r2SCAN meta-GGA gives NaFe4As2 (R-3m) a heat of formation of -0.22 eV atom⁻¹.

r2SCAN meta-GGA gives half-Heusler NbCoGe a heat of formation of -0.51 eV atom⁻¹.

r2SCAN meta-GGA gives LiIrF₆ (#148) a heat of formation of -2.09 eV atom⁻¹.

HSE06 hybrid DFT gives Sr3WO6 (Cc) a heat of formation of -2.78 eV atom⁻¹.

r2SCAN meta-GGA gives Sc₅SbTe₄ (#87) a heat of formation of -1.26 eV atom⁻¹.

rev-vdW-DF2 gives Ho2SBr2 (R-3m) a heat of formation of -1.92 eV atom⁻¹.

r2SCAN meta-GGA predicts that VPd₃ (#221) has a heat of formation of -0.28 eV atom⁻¹.

r²SCAN+U predicts that Li2VF6 (P42/mnm) has a heat of formation of -3.15 eV atom⁻¹.